DFT results

A Ga atom (bonded to 5 O; 2.68 Å from the defect) at an O vacancy (charge +2; the missing O was bonded to 2 Ga and 1 Zn; nearest metals Zn at 2.3 Å, Ga at 2.5 Å, Ga at 2.7 Å, In at 3.3 Å and Ga at 3.8 Å) in a-InGaZnO4 at a low density of 5.24 g/cm³ was studied in r²SCAN (remark: such values missed their lab check; a learned potential made the glass; includes a lasting rearrangement of the glass), where its C_Q(⁷¹Ga) equals 24.8 MHz and its EFG asymmetry parameter η equals 0.64.